Relaxed structures from a DFT study of Y on Pt's site at the 1/2⟨110⟩ 60° dislocation in Pt (Fm-3m)

They can include metastable forms and reference structures, such as a clean host or a free molecule. Learned potentials proposed many of the starting structures, and made any amorphous part.

The defect in the dipole's cell (Pt629Y), relaxed in PBEsol with the first 420 atoms held:
630
Lattice="42.2779 0 -0.6929 1.1936 27.1104 0.6847 0 0 8.3149" pbc="T T T"
Pt 19.886 1.14 -0.294
Pt 26.504 3.087 -0.287
Pt 40.86 10.074 -0.264
Pt 42.398 12.442 -0.335
Pt 14.929 1.365 -0.198
Pt 28.166 5.28 -0.194
Pt 23.306 5.441 -0.23
Pt 25.012 7.633 -0.173
Pt 39.349 7.726 -0.17
Pt 31.406 2.979 -0.138
Pt 41.211 3.319 -0.053
Pt 33.006 5.25 -0.098
Pt 37.839 5.403 -0.083
Pt 29.799 7.508 -0.136
Pt 34.577 7.553 -0.115
Pt 39.685 1.034 0.012
Pt 36.293 3.096 -0.031
Pt 6.497 8.136 0.16
Pt 19.104 19.406 0.208
Pt 3.283 10.302 0.276
Pt 1.832 7.935 0.397
Pt 19.376 26.111 0.375
Pt 3.902 3.552 0.641
Pt 0.425 5.613 0.55
Pt 2.385 1.282 0.67
Pt 5.384 5.79 0.67
Pt 7.409 1.505 0.841
Pt 42.799 23.824 0.782
Pt 22.359 1.022 1.047
Pt 17.409 1.259 1.143
Pt 24.053 3.176 1.091
Pt 40.049 12.33 1.115
Pt 41.607 14.702 1.062
Pt 12.444 1.446 1.191
Pt 19.124 3.394 1.151
Pt 9.064 3.68 1.159
Pt 30.59 5.237 1.244
Pt 25.738 5.352 1.16
Pt 20.866 5.542 1.173
Pt 15.929 5.752 1.247
Pt 27.405 7.556 1.227
Pt 22.625 7.728 1.214
Pt 41.734 7.829 1.162
Pt 38.498 9.97 1.181
Pt 33.849 3.011 1.324
Pt 14.135 3.605 1.255
Pt 35.419 5.313 1.308
Pt 40.266 5.507 1.277
Pt 10.762 5.854 1.346
Pt 32.19 7.507 1.269
Pt 36.963 7.631 1.253
Pt 17.899 7.949 1.26
Pt 13.284 8.148 1.343
Pt 24.306 9.941 1.27
Pt 19.616 10.17 1.302
Pt 37.2 0.908 1.405
Pt 42.171 1.156 1.377
Pt 38.747 3.204 1.353
Pt 8.763 8.133 1.436
Pt 14.958 10.408 1.369
Pt 21.236 12.392 1.36
Pt 16.558 12.638 1.411
Pt 2.049 26.11 1.411
Pt 7.009 26.345 1.436
Pt 10.299 10.499 1.458
Pt 11.866 12.784 1.473
Pt 18.149 14.861 1.467
Pt 13.451 15.044 1.499
Pt 8.742 15.061 1.545
Pt 15.062 17.283 1.539
Pt 10.327 17.362 1.539
Pt 7.154 19.589 1.536
Pt 3.893 21.74 1.505
Pt 8.726 21.892 1.52
Pt 5.439 24.047 1.453
Pt 5.625 10.413 1.583
Pt 7.17 12.741 1.56
Pt 4.032 14.919 1.631
Pt 5.595 17.263 1.58
Pt 2.381 19.417 1.591
Pt 16.719 19.502 1.596
Pt 11.931 19.631 1.558
Pt 13.566 21.857 1.617
Pt 10.327 24.161 1.561
Pt 4.186 8.041 1.68
Pt 0.937 10.184 1.742
Pt 2.468 12.557 1.679
Pt 0.869 17.07 1.684
Pt 18.426 21.693 1.653
Pt 20.14 23.853 1.695
Pt 15.229 24.049 1.711
Pt 21.849 25.993 1.715
Pt 11.971 26.372 1.709
Pt 16.908 26.219 1.792
Pt 2.878 5.714 1.933
Pt 1.406 3.435 2.005
Pt 4.893 1.414 2.082
Pt 41.839 25.987 2.124
Pt 6.46 3.672 2.175
Pt 42.273 19.314 2.337
Pt 42.398 12.442 2.437
Pt 19.886 1.14 2.478
Pt 9.943 1.492 2.474
Pt 26.504 3.087 2.484
Pt 21.594 3.28 2.498
Pt 23.306 5.441 2.541
Pt 40.859 10.074 2.507
Pt 14.929 1.365 2.573
Pt 31.406 2.979 2.634
Pt 16.637 3.508 2.587
Pt 28.166 5.28 2.577
Pt 18.411 5.65 2.59
Pt 8.079 5.824 2.644
Pt 29.799 7.508 2.636
Pt 25.012 7.633 2.599
Pt 39.349 7.726 2.602
Pt 20.252 7.835 2.617
Pt 36.293 3.096 2.741
Pt 41.211 3.319 2.719
Pt 11.615 3.668 2.662
Pt 33.006 5.25 2.674
Pt 37.839 5.403 2.688
Pt 13.394 5.828 2.683
Pt 34.577 7.553 2.657
Pt 15.576 8.061 2.684
Pt 21.955 10.049 2.667
Pt 17.285 10.295 2.717
Pt 39.685 1.034 2.783
Pt 11.017 8.177 2.773
Pt 12.629 10.482 2.798
Pt 18.898 12.518 2.77
Pt 14.214 12.732 2.826
Pt 2.986 23.939 2.84
Pt 4.534 26.236 2.789
Pt 6.497 8.136 2.932
Pt 7.97 10.47 2.898
Pt 9.519 12.784 2.899
Pt 15.803 14.967 2.87
Pt 11.096 15.078 2.904
Pt 17.423 17.193 2.923
Pt 7.96 17.331 2.938
Pt 12.695 17.344 2.923
Pt 4.767 19.512 2.939
Pt 9.541 19.634 2.925
Pt 1.466 21.637 2.916
Pt 6.312 21.83 2.886
Pt 11.142 21.902 2.95
Pt 7.883 24.131 2.87
Pt 9.486 26.403 2.935
Pt 3.283 10.302 3.048
Pt 4.817 12.664 3.001
Pt 6.387 15.004 2.968
Pt 3.231 17.173 3.01
Pt 19.104 19.406 2.98
Pt 14.325 19.58 2.967
Pt 15.994 21.783 3.035
Pt 12.779 24.121 3.044
Pt 1.679 14.814 3.077
Pt 17.681 23.958 3.103
Pt 19.376 26.111 3.147
Pt 1.832 7.935 3.169
Pt 14.443 26.308 3.173
Pt 0.425 5.613 3.322
Pt 2.385 1.282 3.441
Pt 3.902 3.552 3.412
Pt 5.385 5.79 3.442
Pt 7.409 1.505 3.613
Pt 42.799 23.824 3.553
Pt 22.359 1.022 3.818
Pt 41.607 14.702 3.833
Pt 17.409 1.259 3.915
Pt 24.053 3.176 3.863
Pt 19.124 3.394 3.923
Pt 9.064 3.68 3.931
Pt 25.738 5.352 3.931
Pt 20.866 5.543 3.944
Pt 41.734 7.829 3.933
Pt 40.049 12.33 3.886
Pt 12.444 1.446 3.963
Pt 14.135 3.605 4.027
Pt 30.59 5.237 4.016
Pt 40.266 5.507 4.048
Pt 15.929 5.752 4.018
Pt 32.19 7.507 4.04
Pt 27.405 7.556 3.998
Pt 36.963 7.631 4.025
Pt 22.625 7.728 3.986
Pt 17.9 7.949 4.032
Pt 24.306 9.941 4.042
Pt 38.498 9.97 3.953
Pt 42.171 1.156 4.149
Pt 33.849 3.011 4.096
Pt 38.747 3.204 4.125
Pt 35.419 5.313 4.079
Pt 10.763 5.854 4.118
Pt 13.284 8.148 4.114
Pt 19.616 10.17 4.074
Pt 14.958 10.408 4.14
Pt 21.236 12.392 4.132
Pt 37.2 0.908 4.177
Pt 8.763 8.133 4.208
Pt 10.299 10.499 4.23
Pt 16.558 12.638 4.183
Pt 11.866 12.784 4.245
Pt 18.149 14.861 4.239
Pt 5.439 24.047 4.225
Pt 2.049 26.11 4.182
Pt 7.009 26.345 4.208
Pt 7.17 12.741 4.331
Pt 13.451 15.044 4.271
Pt 8.742 15.061 4.316
Pt 15.062 17.283 4.311
Pt 10.327 17.362 4.311
Pt 7.153 19.589 4.308
Pt 11.931 19.631 4.33
Pt 3.893 21.74 4.277
Pt 8.726 21.892 4.292
Pt 10.327 24.161 4.332
Pt 5.625 10.413 4.355
Pt 2.468 12.557 4.45
Pt 4.032 14.919 4.403
Pt 5.595 17.263 4.352
Pt 2.381 19.417 4.362
Pt 16.719 19.502 4.367
Pt 18.426 21.693 4.425
Pt 13.566 21.857 4.389
Pt 4.186 8.041 4.452
Pt 0.937 10.184 4.514
Pt 0.869 17.07 4.456
Pt 20.14 23.853 4.467
Pt 15.229 24.049 4.482
Pt 21.849 25.992 4.487
Pt 11.971 26.372 4.48
Pt 16.908 26.219 4.564
Pt 2.878 5.714 4.705
Pt 1.406 3.435 4.777
Pt 4.894 1.414 4.854
Pt 6.46 3.672 4.947
Pt 41.839 25.987 4.895
Pt 42.273 19.314 5.109
Pt 19.886 1.14 5.25
Pt 9.943 1.492 5.246
Pt 42.398 12.442 5.208
Pt 14.929 1.365 5.345
Pt 26.504 3.087 5.256
Pt 21.594 3.28 5.27
Pt 28.166 5.28 5.349
Pt 23.306 5.441 5.313
Pt 40.859 10.074 5.279
Pt 31.406 2.979 5.406
Pt 16.638 3.508 5.359
Pt 11.615 3.668 5.433
Pt 33.006 5.25 5.445
Pt 18.412 5.65 5.362
Pt 8.079 5.824 5.416
Pt 29.799 7.508 5.408
Pt 25.012 7.633 5.37
Pt 34.577 7.553 5.428
Pt 39.349 7.726 5.373
Pt 20.252 7.835 5.389
Pt 21.955 10.049 5.439
Pt 36.293 3.096 5.513
Pt 41.211 3.319 5.491
Pt 37.839 5.403 5.46
Pt 13.394 5.828 5.455
Pt 15.576 8.061 5.456
Pt 11.017 8.177 5.545
Pt 17.285 10.295 5.489
Pt 18.898 12.518 5.542
Pt 39.685 1.034 5.555
Pt 12.629 10.482 5.569
Pt 14.214 12.732 5.597
Pt 15.803 14.967 5.641
Pt 2.986 23.939 5.612
Pt 7.883 24.131 5.642
Pt 4.534 26.236 5.56
Pt 6.497 8.136 5.703
Pt 7.97 10.47 5.67
Pt 9.519 12.784 5.67
Pt 6.387 15.004 5.739
Pt 11.096 15.078 5.675
Pt 17.423 17.193 5.695
Pt 7.96 17.331 5.71
Pt 12.695 17.344 5.695
Pt 4.767 19.512 5.711
Pt 9.541 19.634 5.697
Pt 14.325 19.58 5.739
Pt 1.465 21.637 5.688
Pt 6.312 21.83 5.658
Pt 11.142 21.902 5.722
Pt 9.486 26.403 5.706
Pt 3.283 10.302 5.819
Pt 4.817 12.664 5.772
Pt 1.679 14.814 5.848
Pt 3.231 17.173 5.782
Pt 19.104 19.406 5.751
Pt 15.994 21.783 5.807
Pt 12.779 24.121 5.815
Pt 1.832 7.935 5.94
Pt 17.68 23.958 5.875
Pt 19.376 26.111 5.919
Pt 14.443 26.308 5.944
Pt 0.425 5.613 6.093
Pt 2.385 1.282 6.213
Pt 3.902 3.552 6.184
Pt 5.385 5.79 6.213
Pt 42.799 23.824 6.325
Pt 7.409 1.505 6.384
Pt 22.359 1.022 6.59
Pt 24.053 3.176 6.634
Pt 41.607 14.702 6.605
Pt 17.409 1.259 6.687
Pt 12.444 1.446 6.735
Pt 19.124 3.394 6.695
Pt 9.064 3.68 6.702
Pt 25.738 5.352 6.703
Pt 20.866 5.543 6.716
Pt 41.734 7.829 6.705
Pt 38.498 9.97 6.725
Pt 40.049 12.33 6.658
Pt 14.135 3.605 6.798
Pt 30.59 5.237 6.788
Pt 40.266 5.507 6.82
Pt 15.929 5.752 6.79
Pt 32.19 7.507 6.812
Pt 27.405 7.556 6.77
Pt 36.963 7.631 6.797
Pt 22.625 7.728 6.758
Pt 17.9 7.949 6.803
Pt 24.306 9.941 6.814
Pt 19.616 10.17 6.846
Pt 37.2 0.908 6.948
Pt 42.171 1.156 6.921
Pt 33.849 3.011 6.867
Pt 38.747 3.204 6.897
Pt 35.419 5.313 6.851
Pt 10.762 5.854 6.889
Pt 13.284 8.148 6.886
Pt 14.958 10.408 6.912
Pt 21.236 12.392 6.904
Pt 8.763 8.133 6.98
Pt 10.299 10.499 7.002
Pt 16.558 12.638 6.954
Pt 11.866 12.784 7.017
Pt 18.149 14.861 7.011
Pt 13.451 15.044 7.042
Pt 3.893 21.74 7.048
Pt 5.439 24.047 6.996
Pt 2.049 26.11 6.954
Pt 7.009 26.345 6.979
Pt 5.625 10.413 7.126
Pt 7.17 12.741 7.103
Pt 8.742 15.061 7.088
Pt 5.595 17.263 7.123
Pt 15.062 17.283 7.083
Pt 10.327 17.362 7.083
Pt 2.381 19.417 7.134
Pt 16.719 19.502 7.139
Pt 7.153 19.589 7.08
Pt 11.931 19.631 7.101
Pt 8.726 21.892 7.063
Pt 10.327 24.161 7.104
Pt 4.186 8.041 7.224
Pt 2.468 12.557 7.222
Pt 4.032 14.919 7.174
Pt 0.869 17.07 7.227
Pt 18.426 21.693 7.196
Pt 13.566 21.857 7.16
Pt 20.14 23.853 7.239
Pt 0.937 10.184 7.286
Pt 15.229 24.049 7.254
Pt 21.849 25.992 7.259
Pt 16.908 26.219 7.336
Pt 11.971 26.372 7.252
Pt 1.406 3.435 7.549
Pt 2.878 5.714 7.477
Pt 4.893 1.414 7.625
Pt 6.46 3.672 7.718
Pt 41.839 25.987 7.667
Pt 42.273 19.314 7.88
Pt 9.943 1.492 8.018
Pt 21.594 3.28 8.042
Pt 16.637 3.508 8.131
Pt 18.411 5.65 8.134
Pt 11.615 3.668 8.205
Pt 8.079 5.824 8.187
Pt 13.393 5.828 8.227
Pt 20.252 7.835 8.16
Pt 15.576 8.061 8.227
Pt 21.955 10.049 8.211
Pt 11.017 8.177 8.317
Pt 17.285 10.295 8.261
Pt 12.629 10.482 8.341
Pt 18.898 12.518 8.314
Pt 4.533 26.236 8.332
Pt 7.97 10.47 8.442
Pt 14.214 12.732 8.369
Pt 9.519 12.784 8.442
Pt 15.803 14.967 8.413
Pt 11.096 15.078 8.447
Pt 6.312 21.83 8.429
Pt 2.986 23.939 8.384
Pt 7.883 24.131 8.414
Pt 4.817 12.664 8.544
Pt 6.387 15.004 8.511
Pt 17.423 17.193 8.467
Pt 7.96 17.331 8.482
Pt 12.695 17.344 8.467
Pt 4.767 19.512 8.483
Pt 9.541 19.634 8.468
Pt 14.325 19.58 8.511
Pt 1.465 21.637 8.46
Pt 11.142 21.902 8.493
Pt 9.485 26.403 8.478
Pt 1.679 14.814 8.62
Pt 3.231 17.173 8.554
Pt 15.994 21.783 8.578
Pt 17.68 23.958 8.647
Pt 12.779 24.121 8.587
Pt 14.443 26.308 8.716
Pt 24.828 0.912 -0.365
Pt 29.763 0.762 -0.269
Pt 39.258 14.584 -0.26
Pt 36.134 9.88 -0.161
Pt 37.695 12.224 -0.211
Pt 26.669 9.846 -0.117
Pt 31.403 9.782 -0.12
Pt 28.282 12.091 -0.08
Pt 32.985 12.086 -0.128
Pt 29.863 14.375 -0.055
Pt 34.55 14.406 -0.139
Pt 34.734 0.812 -0.013
Pt 23.576 12.265 -0.047
Pt 25.166 14.48 0.004
Pt 26.745 16.703 0.047
Pt 31.416 16.677 -0.039
Pt 32.966 18.99 -0.005
Pt 20.488 14.735 0.058
Pt 22.095 16.953 0.115
Pt 28.321 18.951 0.125
Pt 23.778 19.181 0.164
Pt 25.817 21.377 0.186
Pt 31.231 21.374 0.202
Pt 27.625 23.519 0.168
Pt 29.297 25.686 0.241
Pt 20.868 21.597 0.252
Pt 32.781 23.529 0.327
Pt 22.617 23.742 0.271
Pt 24.331 25.873 0.278
Pt 34.367 25.677 0.595
Pt 36.357 21.354 0.732
Pt 39.357 25.864 0.75
Pt 37.844 23.595 0.769
Pt 41.311 21.529 0.865
Pt 27.29 0.827 1.032
Pt 39.903 19.204 1.01
Pt 38.446 16.834 1.135
Pt 28.955 3.015 1.156
Pt 35.339 12.135 1.224
Pt 36.905 14.476 1.191
Pt 32.246 0.746 1.268
Pt 29.036 9.795 1.27
Pt 33.769 9.807 1.251
Pt 30.632 12.064 1.286
Pt 25.928 12.16 1.32
Pt 32.21 14.338 1.301
Pt 33.751 16.665 1.293
Pt 35.262 19 1.251
Pt 27.516 14.398 1.362
Pt 22.827 14.604 1.417
Pt 29.089 16.658 1.394
Pt 30.652 18.987 1.411
Pt 24.419 16.822 1.471
Pt 19.763 17.078 1.523
Pt 26.047 19.068 1.547
Pt 28.392 21.298 1.495
Pt 21.449 19.297 1.578
Pt 33.712 21.318 1.633
Pt 23.319 21.489 1.609
Pt 30.117 23.494 1.551
Pt 25.105 23.624 1.604
Pt 26.811 25.763 1.625
Pt 31.8 25.651 1.759
Pt 35.298 23.489 2.022
Pt 36.853 25.739 2.106
Pt 38.869 21.429 2.241
Pt 40.333 23.708 2.181
Pt 24.827 0.912 2.407
Pt 40.792 16.956 2.445
Pt 29.759 0.761 2.503
Pt 39.258 14.583 2.512
Pt 37.573 19.091 2.484
Pt 36.134 9.878 2.612
Pt 32.989 12.06 2.648
Pt 37.695 12.223 2.561
Pt 34.554 14.395 2.634
Pt 36.104 16.719 2.603
Pt 31.401 9.774 2.653
Pt 26.669 9.851 2.654
Pt 28.281 12.095 2.692
Pt 23.579 12.266 2.724
Pt 29.865 14.363 2.717
Pt 31.422 16.651 2.733
Pt 32.932 19.007 2.747
Pt 34.722 0.802 2.756
Pt 25.169 14.485 2.776
Pt 20.487 14.733 2.83
Pt 26.749 16.716 2.821
Pt 22.09 16.947 2.887
Pt 28.376 18.985 2.851
Pt 23.752 19.177 2.939
Pt 30.968 21.298 2.857
Pt 27.601 23.512 2.942
Pt 25.809 21.392 2.953
Pt 20.864 21.596 3.024
Pt 22.613 23.741 3.044
Pt 29.28 25.691 3.023
Pt 24.329 25.872 3.05
Pt 32.686 23.451 3.102
Pt 34.326 25.646 3.363
Pt 36.397 21.351 3.501
Pt 37.855 23.6 3.536
Pt 39.359 25.868 3.519
Pt 41.312 21.529 3.637
Pt 27.291 0.822 3.807
Pt 39.902 19.203 3.785
Pt 28.954 3.014 3.928
Pt 38.447 16.833 3.911
Pt 32.245 0.743 4.037
Pt 29.036 9.796 4.042
Pt 33.769 9.809 4.028
Pt 35.34 12.136 3.998
Pt 36.906 14.476 3.964
Pt 35.261 18.994 3.972
Pt 30.633 12.067 4.059
Pt 25.928 12.16 4.092
Pt 32.21 14.35 4.059
Pt 27.516 14.4 4.133
Pt 33.751 16.675 4.062
Pt 22.826 14.604 4.189
Pt 29.088 16.664 4.166
Pt 24.416 16.82 4.243
Pt 30.649 18.991 4.191
Pt 19.763 17.078 4.296
Pt 26.043 19.064 4.262
Pt 28.396 21.294 4.298
Pt 30.11 23.478 4.331
Pt 21.45 19.298 4.352
Pt 33.826 21.323 4.378
Pt 23.319 21.489 4.383
Pt 25.104 23.623 4.382
Pt 26.811 25.761 4.401
Pt 31.796 25.642 4.525
Pt 35.344 23.513 4.785
Pt 36.871 25.751 4.874
Pt 38.865 21.424 5.018
Pt 40.333 23.706 4.954
Pt 24.828 0.912 5.178
Pt 40.792 16.956 5.217
Pt 29.762 0.761 5.273
Pt 37.696 12.224 5.334
Pt 39.258 14.583 5.284
Pt 37.55 19.094 5.264
Pt 26.67 9.847 5.424
Pt 31.403 9.783 5.426
Pt 36.134 9.88 5.385
Pt 32.984 12.088 5.421
Pt 34.55 14.408 5.406
Pt 36.099 16.729 5.375
Pt 34.736 0.815 5.528
Pt 28.282 12.094 5.462
Pt 23.575 12.264 5.495
Pt 29.864 14.377 5.49
Pt 25.165 14.477 5.547
Pt 31.414 16.686 5.508
Pt 32.963 19.002 5.483
Pt 31.322 21.381 5.496
Pt 20.488 14.735 5.602
Pt 26.743 16.7 5.594
Pt 28.317 18.946 5.588
Pt 22.094 16.954 5.659
Pt 23.778 19.181 5.716
Pt 25.818 21.375 5.719
Pt 27.62 23.514 5.718
Pt 20.868 21.598 5.797
Pt 22.618 23.742 5.817
Pt 29.303 25.673 5.804
Pt 24.332 25.872 5.822
Pt 32.803 23.532 5.886
Pt 34.374 25.684 6.138
Pt 36.363 21.346 6.279
Pt 37.853 23.593 6.312
Pt 39.363 25.865 6.292
Pt 41.309 21.529 6.409
Pt 27.292 0.825 6.575
Pt 39.9 19.203 6.556
Pt 28.954 3.014 6.699
Pt 36.905 14.479 6.735
Pt 38.444 16.836 6.681
Pt 32.25 0.749 6.81
Pt 29.037 9.796 6.813
Pt 33.768 9.815 6.797
Pt 30.632 12.077 6.83
Pt 35.339 12.142 6.768
Pt 32.201 14.387 6.837
Pt 33.746 16.69 6.835
Pt 35.229 19 6.774
Pt 25.922 12.146 6.863
Pt 27.505 14.372 6.904
Pt 29.081 16.671 6.94
Pt 22.826 14.605 6.961
Pt 24.42 16.825 7.015
Y 30.61 19.16 6.955
Pt 19.764 17.079 7.067
Pt 26.081 19.062 7.061
Pt 21.453 19.3 7.123
Pt 28.367 21.285 7.057
Pt 30.172 23.411 7.086
Pt 33.714 21.311 7.161
Pt 23.33 21.491 7.153
Pt 25.118 23.621 7.15
Pt 26.815 25.763 7.169
Pt 31.798 25.651 7.296
Pt 35.33 23.496 7.558
Pt 36.872 25.746 7.648
Pt 40.332 23.706 7.726
Pt 38.859 21.426 7.789
Pt 40.792 16.956 7.988
Pt 37.548 19.099 8.028
Pt 36.099 16.729 8.147
